## Al4Co5Fe (#123)
r²SCAN results
largest atom-resolved magnetic moment: 3.04 μB
magnetization: 0.57 T
absolute spin polarisation at the Fermi level: 50 %
energy of the lowest non-ferromagnetic order relative to the ferromagnetic state: 8 meV per magnetic atom

## DyFe4Y (#216)
r²SCAN results
remark: 4f moments left out
largest atom-resolved magnetic moment: 2.56 μB
magnetization: 0.89 T
absolute spin polarisation at the Fermi level: 75 %
energy of the lowest non-ferromagnetic order relative to the ferromagnetic state: 77 meV per magnetic atom

## As4Cu12S13 (#217)
r²SCAN results
remark: the magnetic order is undecided
largest atom-resolved magnetic moment: 0.14 μB
magnetization: 0.04 T
absolute spin polarisation at the Fermi level: 55 %
energy of the lowest non-ferromagnetic order relative to the ferromagnetic state: 4 meV per magnetic atom

## SbYZr (#139)
r²SCAN results
remark: the magnetic order is undecided
largest atom-resolved magnetic moment: 0.08 μB
magnetization: 0.05 T
absolute spin polarisation at the Fermi level: 23 %
energy of the lowest non-ferromagnetic order relative to the ferromagnetic state: 0.0 meV per magnetic atom

## Gd2NiRh (#26)
r²SCAN results
remark: the magnetic order is undecided
largest atom-resolved magnetic moment: 7.11 μB
magnetization: 2.01 T
absolute spin polarisation at the Fermi level: 28 %
energy of the lowest non-ferromagnetic order relative to the ferromagnetic state: 4 meV per magnetic atom

## Co4Fe5 (#139)
r²SCAN results
largest atom-resolved magnetic moment: 3.03 μB
magnetization: 2.44 T
absolute spin polarisation at the Fermi level: 40 %
energy of the lowest non-ferromagnetic order relative to the ferromagnetic state: 208 meV per magnetic atom

## Cu8O40SbTi15 (#1)
HSE06 results
largest atom-resolved magnetic moment: 0.77 μB
magnetization: 0.09 T
energy of the lowest non-ferromagnetic order relative to the ferromagnetic state: -2 meV per magnetic atom

## Ir2Mn (#139)
r²SCAN results
largest atom-resolved magnetic moment: 3.40 μB
magnetization: 0.00 T
absolute spin polarisation at the Fermi level: 0.00 %
energy of the lowest non-ferromagnetic order relative to the ferromagnetic state: -207 meV per magnetic atom

## Ag2CoO5 (#15)
r²SCAN results
largest atom-resolved magnetic moment: 0.85 μB
magnetization: 0.00 T
absolute spin polarisation at the Fermi level: 0.00 %
energy of the lowest non-ferromagnetic order relative to the ferromagnetic state: -41 meV per magnetic atom

## Zn7Hf8SbF48 (P-1)
PBE0 results
remark: the magnetic order is undecided
largest atom-resolved magnetic moment: 0.18 μB
magnetization: 0.01 T

## BaMo(AsO4)2 (C2/m)
r2SCAN+U results
largest atom-resolved magnetic moment: 1.10 μB
magnetization: 0.00 T
energy of the lowest non-ferromagnetic order relative to the ferromagnetic state: -9 meV per magnetic atom

## CuHf15O32 (#1)
r²SCAN results
remark: the magnetic order is undecided
largest atom-resolved magnetic moment: 1.00 μB
magnetization: 0.07 T
energy of the lowest non-ferromagnetic order relative to the ferromagnetic state: 0.0 meV per magnetic atom